First-principles data

compound & symmetry & case & functional & remark & phonon-scattering resonance frequency f$_{res}$ [THz] \\
\hline
diamond cubic Si & Fd-3m & Gd on Si's site, charge +1, Gd relaxed off the site & r2SCAN + T-matrix & not checked against measurements & 1.3 \\
3C-SiC & F-43m & Ca on Si's site, charge +1, 3 unpaired electrons & HSE06 (partly with r2SCAN force constants) + T-matrix & not checked against measurements; the defect's scattering is probably a little low; a weak resonance can come from the cell's size; leaves out scattering by the defect's spin or reorientation; from a small supercell, whose images affect the defect strongly & 2.3 \\
wurtzite AlN & P63mc & Cr on Al's site, charge +1, 2 unpaired electrons & PBEsol (partly with r2SCAN force constants) + T-matrix & not checked against measurements; the defect's scattering is probably a little low; a weak resonance can come from the cell's size; leaves out scattering by the defect's spin or reorientation & 5.3 \\
diamond (C) & - & substitutional vanadium, charge +1, V relaxed off the site & HSE06 (partly with r2SCAN force constants) + T-matrix & not checked against measurements; from a small supercell, whose images affect the defect strongly & 9.1 \\